Relaxed structures from a DFT study of these cases, among others:
- the reaction OH(surface) + HF(g) → F(surface) + H2O(g) on α-quartz SiO2(0001) with 9.7 geminal silanols per nm², after replacing 0.7 OH per nm² by F
- the reaction OH(surface) + 1/2 F2(g) → F(surface) + 1/2 O2(g) + 1/2 H2(g) on α-quartz SiO2(0001) with 9.7 geminal silanols per nm², after replacing 0.7 OH per nm² by F
- the reaction OH(surface) + HF(g) → F(surface) + H2O(g) on α-quartz SiO2(0001) with 9.7 geminal silanols per nm², after replacing 3.5 OH per nm² by F
- the reaction OH(surface) + 1/2 F2(g) → F(surface) + 1/2 O2(g) + 1/2 H2(g) on α-quartz SiO2(0001) with 9.7 geminal silanols per nm², after replacing 3.5 OH per nm² by F
- the removal of one surface atom as SiF4(g) on α-quartz SiO2(0001) with 9.7 geminal silanols per nm², after replacing 3.5 OH per nm² by F
- the reaction OH(surface) + HF(g) → F(surface) + H2O(g) on α-quartz SiO2(0001) with 9.7 geminal silanols per nm², after replacing 6.3 OH per nm² by F
- the reaction OH(surface) + 1/2 F2(g) → F(surface) + 1/2 O2(g) + 1/2 H2(g) on α-quartz SiO2(0001) with 9.7 geminal silanols per nm², after replacing 6.3 OH per nm² by F
- the removal of one surface atom as SiF4(g) on α-quartz SiO2(0001) with 9.7 geminal silanols per nm², after replacing 6.3 OH per nm² by F

They can include metastable forms and reference structures, such as a clean host or a free molecule. Learned potentials proposed many of the starting structures, and made any amorphous part.

The surface at one coverage (FH27O83Si35), relaxed in r2SCAN+rVV10 with the first 56 atoms held:
146
Lattice="12.8783 0 0 -6.4392 11.153 0 0 0 29" pbc="T T F"
O 4.898 0.035 2
H 0.004 0.703 2.009
O 0.299 1.628 2
H 8.283 2.296 2.009
O 8.578 3.221 2
H 3.683 3.89 2.009
O 3.978 4.815 2
H -0.916 5.483 2.009
O -0.621 6.408 2
H 7.363 7.076 2.009
O 7.658 8.001 2
H 2.764 8.669 2.009
O 3.058 9.595 2
H -1.836 10.263 2.009
H 6.634 0.006 2.192
H 2.035 1.599 2.192
H 10.314 3.192 2.192
H 5.714 4.786 2.192
H 1.115 6.379 2.192
H -3.484 7.972 2.192
H 4.794 9.565 2.192
O 7.541 0.274 2.441
O 2.942 1.867 2.441
O -1.658 3.46 2.441
O 6.621 5.053 2.441
O 2.022 6.647 2.441
O -2.578 8.24 2.441
O 5.701 9.833 2.441
Si 4.106 0.968 3.098
Si -0.493 2.562 3.098
Si 7.786 4.155 3.098
Si 3.187 5.748 3.098
Si -1.413 7.341 3.098
Si 6.866 8.935 3.098
Si 2.267 10.528 3.098
O 9.677 0.513 3.697
O 5.077 2.107 3.697
O 0.478 3.7 3.697
O 8.757 5.293 3.697
O 4.157 6.887 3.697
O -0.442 8.48 3.697
O -5.042 10.073 3.697
O -0.869 1.538 4.291
O 7.41 3.131 4.291
O 2.81 4.724 4.291
O -1.789 6.317 4.291
O 6.49 7.911 4.291
O 1.891 9.504 4.291
O -2.709 11.097 4.291
Si 10.744 0.739 4.89
Si 6.144 2.333 4.89
Si 1.545 3.926 4.89
Si -3.054 5.519 4.89
Si 5.225 7.113 4.89
Si 0.625 8.706 4.89
Si -3.974 10.299 4.89
O 6.634 0.91 5.464
O 2.019 2.507 5.49
O 10.295 4.103 5.495
O 5.691 5.689 5.483
O 1.101 7.286 5.482
O -3.506 8.879 5.486
O 4.785 10.475 5.485
O 10.057 1.573 6.088
O 5.468 3.16 6.099
O 0.864 4.76 6.093
O 9.141 6.362 6.094
O 4.555 7.951 6.099
O -0.061 9.537 6.09
O -4.651 11.132 6.098
Si 1.737 1.474 6.7
Si 10.015 3.063 6.701
Si 5.424 4.657 6.698
Si 0.828 6.254 6.695
Si -3.771 7.855 6.707
Si 4.515 9.447 6.702
Si -0.095 11.036 6.676
O 4.881 0.118 7.315
O 0.279 1.678 7.361
O 8.557 3.271 7.364
O 3.967 4.853 7.368
O -0.622 6.464 7.372
O 7.676 8.088 7.418
O 3.059 9.662 7.37
O 7.466 0.109 7.814
O 2.866 1.703 7.837
O -1.73 3.287 7.832
O 6.565 4.901 7.816
O 1.971 6.488 7.814
O -2.617 8.097 7.815
O 5.655 9.69 7.824
Si 4.191 1.029 8.455
Si -0.433 2.594 8.49
Si 7.861 4.212 8.48
Si 3.265 5.797 8.478
Si -1.324 7.407 8.482
Si 6.936 9.013 8.524
Si 2.341 10.606 8.473
O 9.813 0.585 8.961
O 5.244 2.13 8.977
O 0.631 3.701 8.989
O 8.942 5.297 8.98
O 4.343 6.879 8.984
O -0.256 8.502 8.987
O -4.897 10.119 9.078
O 3.798 0.138 9.747
O -0.861 1.743 9.793
O 7.408 3.383 9.792
O 2.802 4.961 9.785
O -1.778 6.572 9.789
O 6.473 8.162 9.814
O 1.91 9.764 9.786
Si 10.733 0.875 10.274
Si 6.16 2.474 10.272
Si 1.541 4.079 10.272
Si -3.022 5.656 10.271
Si 5.238 7.235 10.292
Si 0.67 8.851 10.273
Si -3.862 10.389 10.283
O 6.897 1.22 10.976
O 2.285 2.824 10.99
O -2.279 4.416 10.99
O 6.012 5.988 10.978
O 1.408 7.586 10.964
O -3.159 9.124 10.98
O 4.907 10.731 10.975
H 6.494 0.351 11.174
H 10.203 3.532 11.159
H 5.601 5.127 11.191
H 0.981 6.73 11.17
H -3.579 8.254 11.161
H 4.481 9.877 11.163
H 8.894 1.639 11.293
O 9.845 1.84 11.261
H 1.815 2.041 11.301
H 4.288 3.179 11.286
O 5.242 3.367 11.291
H -0.337 4.783 11.268
O 0.62 4.971 11.284
H 7.973 6.366 11.267
O 8.929 6.56 11.274
H 3.327 7.864 11.275
O 4.279 8.071 11.313
H -1.191 9.511 11.32
O -0.244 9.733 11.305
F 1.806 0.097 11.376

The surface at one coverage (F5H23O79Si35), relaxed in r2SCAN+rVV10 with the first 56 atoms held:
142
Lattice="12.8783 0 0 -6.4392 11.153 0 0 0 29" pbc="T T F"
O 4.898 0.035 2
H 0.004 0.703 2.009
O 0.299 1.628 2
H 8.283 2.296 2.009
O 8.578 3.221 2
H 3.683 3.89 2.009
O 3.978 4.815 2
H -0.916 5.483 2.009
O -0.621 6.408 2
H 7.363 7.076 2.009
O 7.658 8.001 2
H 2.764 8.669 2.009
O 3.058 9.595 2
H -1.836 10.263 2.009
H 6.634 0.006 2.192
H 2.035 1.599 2.192
H 10.314 3.192 2.192
H 5.714 4.786 2.192
H 1.115 6.379 2.192
H -3.484 7.972 2.192
H 4.794 9.565 2.192
O 7.541 0.274 2.441
O 2.942 1.867 2.441
O -1.658 3.46 2.441
O 6.621 5.053 2.441
O 2.022 6.647 2.441
O -2.578 8.24 2.441
O 5.701 9.833 2.441
Si 4.106 0.968 3.098
Si -0.493 2.562 3.098
Si 7.786 4.155 3.098
Si 3.187 5.748 3.098
Si -1.413 7.341 3.098
Si 6.866 8.935 3.098
Si 2.267 10.528 3.098
O 9.677 0.513 3.697
O 5.077 2.107 3.697
O 0.478 3.7 3.697
O 8.757 5.293 3.697
O 4.157 6.887 3.697
O -0.442 8.48 3.697
O -5.042 10.073 3.697
O -0.869 1.538 4.291
O 7.41 3.131 4.291
O 2.81 4.724 4.291
O -1.789 6.317 4.291
O 6.49 7.911 4.291
O 1.891 9.504 4.291
O -2.709 11.097 4.291
Si 10.744 0.739 4.89
Si 6.144 2.333 4.89
Si 1.545 3.926 4.89
Si -3.054 5.519 4.89
Si 5.225 7.113 4.89
Si 0.625 8.706 4.89
Si -3.974 10.299 4.89
O 6.623 0.909 5.471
O 2.035 2.514 5.491
O 10.296 4.1 5.482
O 5.704 5.695 5.49
O 1.118 7.288 5.473
O -3.507 8.881 5.495
O 4.798 10.485 5.501
O 10.034 1.576 6.077
O 5.477 3.166 6.103
O 0.84 4.754 6.077
O 9.14 6.358 6.097
O 4.546 7.953 6.09
O -0.073 9.537 6.087
O -4.646 11.138 6.098
Si 1.739 1.48 6.699
Si 9.993 3.066 6.687
Si 5.418 4.663 6.701
Si 0.798 6.249 6.668
Si -3.786 7.851 6.709
Si 4.505 9.444 6.704
Si -0.111 11.036 6.684
O 4.874 0.132 7.339
O 0.271 1.696 7.333
O 8.54 3.317 7.347
O 3.946 4.866 7.334
O -0.672 6.485 7.284
O 3.039 9.664 7.339
O 7.651 8.077 7.399
O 7.45 0.1 7.822
O -1.765 3.281 7.828
O 1.902 6.448 7.828
O -2.653 8.081 7.844
O 2.855 1.71 7.852
O 6.533 4.906 7.852
O 5.626 9.655 7.853
Si 4.166 1.023 8.49
Si -0.458 2.591 8.467
Si 7.835 4.209 8.497
Si 3.214 5.765 8.46
Si -1.338 7.379 8.451
Si 6.909 8.961 8.538
Si 2.328 10.586 8.465
O 9.797 0.563 8.958
O 0.564 3.74 8.955
O 4.234 6.906 8.958
O -0.264 8.454 8.98
O 5.207 2.117 9.058
O 8.889 5.3 9.062
O -4.935 10.053 9.125
O 2.793 4.875 9.745
O -1.727 6.458 9.722
O 3.75 0.106 9.751
O -0.866 1.712 9.751
O 7.413 3.322 9.775
O 6.448 8.036 9.786
O 1.918 9.702 9.756
Si 10.757 0.824 10.249
Si 1.501 4.049 10.23
Si 6.232 2.355 10.289
Si -2.935 5.542 10.258
Si 5.144 7.218 10.254
Si 0.684 8.789 10.253
Si -3.874 10.328 10.309
O 7.022 1.07 10.859
F 2.007 2.703 10.865
O -2.226 4.28 10.945
F 5.661 5.869 10.881
O 1.431 7.525 10.935
O -3.072 9.031 10.87
O 4.956 10.661 10.891
H 6.6 0.231 11.134
H 10.246 3.401 11.137
H 1.004 6.679 11.175
H 4.502 9.847 11.162
H 8.93 1.551 11.3
O 9.881 1.755 11.283
O 0.664 4.931 11.312
H 3.316 7.841 11.341
O 4.268 8.056 11.331
H -3.525 8.276 11.264
H -1.173 9.472 11.289
O -0.219 9.661 11.303
F 5.423 3.048 11.444
H -0.278 4.698 11.38
F 9.171 6.39 11.367
F -4.623 11.034 11.493

The surface at one coverage (F9H19O75Si35), relaxed in r2SCAN+rVV10 with the first 56 atoms held:
138
Lattice="12.8783 0 0 -6.4392 11.153 0 0 0 29" pbc="T T F"
O 4.898 0.035 2
H 0.004 0.703 2.009
O 0.299 1.628 2
H 8.283 2.296 2.009
O 8.578 3.221 2
H 3.683 3.89 2.009
O 3.978 4.815 2
H -0.916 5.483 2.009
O -0.621 6.408 2
H 7.363 7.076 2.009
O 7.658 8.001 2
H 2.764 8.669 2.009
O 3.058 9.595 2
H -1.836 10.263 2.009
H 6.634 0.006 2.192
H 2.035 1.599 2.192
H 10.314 3.192 2.192
H 5.714 4.786 2.192
H 1.115 6.379 2.192
H -3.484 7.972 2.192
H 4.794 9.565 2.192
O 7.541 0.274 2.441
O 2.942 1.867 2.441
O -1.658 3.46 2.441
O 6.621 5.053 2.441
O 2.022 6.647 2.441
O -2.578 8.24 2.441
O 5.701 9.833 2.441
Si 4.106 0.968 3.098
Si -0.493 2.562 3.098
Si 7.786 4.155 3.098
Si 3.187 5.748 3.098
Si -1.413 7.341 3.098
Si 6.866 8.935 3.098
Si 2.267 10.528 3.098
O 9.677 0.513 3.697
O 5.077 2.107 3.697
O 0.478 3.7 3.697
O 8.757 5.293 3.697
O 4.157 6.887 3.697
O -0.442 8.48 3.697
O -5.042 10.073 3.697
O -0.869 1.538 4.291
O 7.41 3.131 4.291
O 2.81 4.724 4.291
O -1.789 6.317 4.291
O 6.49 7.911 4.291
O 1.891 9.504 4.291
O -2.709 11.097 4.291
Si 10.744 0.739 4.89
Si 6.144 2.333 4.89
Si 1.545 3.926 4.89
Si -3.054 5.519 4.89
Si 5.225 7.113 4.89
Si 0.625 8.706 4.89
Si -3.974 10.299 4.89
O 6.626 0.913 5.479
O 2.033 2.517 5.507
O 10.304 4.103 5.488
O 5.704 5.698 5.494
O 1.117 7.296 5.495
O -3.48 8.881 5.474
O 4.805 10.481 5.488
O 10.031 1.57 6.075
O 5.47 3.174 6.102
O 0.845 4.769 6.08
O 9.134 6.359 6.091
O 4.537 7.945 6.089
O -0.085 9.538 6.08
O -4.646 11.131 6.099
Si 1.729 1.472 6.703
Si 9.987 3.061 6.682
Si 5.421 4.67 6.71
Si 0.807 6.258 6.695
Si -3.79 7.858 6.685
Si 4.473 9.441 6.68
Si -0.136 11.033 6.678
O 4.84 0.138 7.306
O 0.247 1.672 7.309
O 8.53 3.308 7.327
O -0.65 6.517 7.339
O 7.627 8.131 7.314
O 2.988 9.675 7.262
O 3.973 4.908 7.384
O 7.401 0.08 7.844
O -1.783 3.25 7.839
O -2.687 8.075 7.847
O 2.824 1.685 7.881
O 6.547 4.905 7.85
O 1.918 6.454 7.852
O 5.554 9.643 7.867
Si 2.285 10.535 8.437
Si 4.139 0.979 8.495
Si -0.473 2.551 8.458
Si 7.84 4.19 8.495
Si 3.209 5.767 8.527
Si -1.374 7.396 8.491
Si 6.879 8.963 8.482
O 9.75 0.517 8.942
O 0.554 3.68 8.963
O 5.173 2.059 9.098
O 8.895 5.265 9.071
O 4.19 6.909 9.111
O -0.375 8.533 9.05
O -5.027 10.112 9.074
O 3.736 0 9.718
O -0.88 1.625 9.722
O 7.415 3.257 9.74
O 6.503 7.983 9.706
O 1.927 9.592 9.691
O 2.775 4.811 9.755
O -1.767 6.47 9.751
Si 10.706 0.802 10.208
Si 1.494 3.974 10.241
Si 0.711 8.695 10.243
Si -3.929 10.265 10.242
Si 6.235 2.317 10.29
Si -2.942 5.51 10.286
Si 5.302 7.08 10.262
F 5.883 5.678 10.672
F -3.366 8.86 10.666
F 2.019 2.614 10.837
O 1.334 7.365 10.846
F 4.769 10.597 10.824
O 7.037 1.025 10.854
O -2.153 4.217 10.853
H 10.285 3.394 11.148
H 0.884 6.553 11.143
H 6.593 0.257 11.236
O 9.887 1.675 11.31
O 0.633 4.799 11.343
H 8.935 1.473 11.357
H -0.317 4.577 11.354
F -0.023 9.556 11.373
F 5.459 3.003 11.47
F 9.141 6.194 11.456
F 4.679 7.721 11.543
F -4.576 10.908 11.511

The surface at one coverage (F14H14O70Si35), relaxed in r2SCAN+rVV10 with the first 56 atoms held:
133
Lattice="12.8783 0 0 -6.4392 11.153 0 0 0 29" pbc="T T F"
O 4.898 0.035 2
H 0.004 0.703 2.009
O 0.299 1.628 2
H 8.283 2.296 2.009
O 8.578 3.221 2
H 3.683 3.89 2.009
O 3.978 4.815 2
H -0.916 5.483 2.009
O -0.621 6.408 2
H 7.363 7.076 2.009
O 7.658 8.001 2
H 2.764 8.669 2.009
O 3.058 9.595 2
H -1.836 10.263 2.009
H 6.634 0.006 2.192
H 2.035 1.599 2.192
H 10.314 3.192 2.192
H 5.714 4.786 2.192
H 1.115 6.379 2.192
H -3.484 7.972 2.192
H 4.794 9.565 2.192
O 7.541 0.274 2.441
O 2.942 1.867 2.441
O -1.658 3.46 2.441
O 6.621 5.053 2.441
O 2.022 6.647 2.441
O -2.578 8.24 2.441
O 5.701 9.833 2.441
Si 4.106 0.968 3.098
Si -0.493 2.562 3.098
Si 7.786 4.155 3.098
Si 3.187 5.748 3.098
Si -1.413 7.341 3.098
Si 6.866 8.935 3.098
Si 2.267 10.528 3.098
O 9.677 0.513 3.697
O 5.077 2.107 3.697
O 0.478 3.7 3.697
O 8.757 5.293 3.697
O 4.157 6.887 3.697
O -0.442 8.48 3.697
O -5.042 10.073 3.697
O -0.869 1.538 4.291
O 7.41 3.131 4.291
O 2.81 4.724 4.291
O -1.789 6.317 4.291
O 6.49 7.911 4.291
O 1.891 9.504 4.291
O -2.709 11.097 4.291
Si 10.744 0.739 4.89
Si 6.144 2.333 4.89
Si 1.545 3.926 4.89
Si -3.054 5.519 4.89
Si 5.225 7.113 4.89
Si 0.625 8.706 4.89
Si -3.974 10.299 4.89
O 6.641 0.921 5.489
O 2.042 2.514 5.489
O 10.321 4.107 5.489
O 5.721 5.701 5.489
O 1.122 7.294 5.489
O -3.478 8.887 5.489
O 4.801 10.48 5.489
O 10.045 1.575 6.086
O 5.446 3.168 6.086
O 0.847 4.762 6.086
O 9.126 6.355 6.086
O 4.526 7.948 6.086
O -0.073 9.541 6.086
O -4.672 11.135 6.086
Si 1.714 1.478 6.686
Si 9.993 3.071 6.686
Si 5.394 4.664 6.686
Si 0.794 6.258 6.686
Si -3.805 7.851 6.686
Si 4.474 9.444 6.686
Si -0.125 11.037 6.686
O 4.847 0.151 7.299
O 0.248 1.744 7.299
O 8.527 3.338 7.299
O 3.928 4.931 7.299
O -0.672 6.524 7.299
O 7.607 8.117 7.299
O 3.008 9.711 7.299
O 7.402 0.077 7.866
O 2.802 1.67 7.865
O -1.797 3.264 7.865
O 6.482 4.857 7.865
O 1.882 6.45 7.865
O -2.717 8.044 7.865
O 5.562 9.637 7.866
Si 4.111 0.966 8.487
Si -0.488 2.559 8.487
Si 7.79 4.153 8.487
Si 3.191 5.746 8.487
Si -1.408 7.339 8.487
Si 6.871 8.932 8.487
Si 2.271 10.526 8.487
O 9.686 0.505 9.095
O 5.086 2.099 9.095
O 0.487 3.692 9.095
O 8.766 5.285 9.095
O 4.166 6.879 9.095
O -0.433 8.472 9.095
O -5.032 10.065 9.095
O -0.868 1.547 9.683
O 7.411 3.14 9.683
O 2.812 4.733 9.683
O -1.788 6.327 9.683
O 6.491 7.92 9.683
O 1.892 9.513 9.683
O -2.708 11.106 9.683
Si 10.809 0.648 10.24
Si 6.21 2.241 10.24
Si 1.61 3.835 10.24
Si -2.989 5.428 10.24
Si 5.29 7.021 10.24
Si 0.69 8.615 10.24
Si -3.909 10.208 10.24
F 6.778 0.828 10.631
F 2.179 2.421 10.631
F 10.458 4.014 10.631
F 5.858 5.608 10.631
F 1.259 7.201 10.631
F -3.341 8.794 10.631
F 4.939 10.387 10.631
F 10.184 1.272 11.528
F 5.585 2.865 11.528
F 0.985 4.459 11.528
F 9.264 6.052 11.528
F 4.665 7.645 11.528
F 0.065 9.238 11.528
F -4.534 10.832 11.528
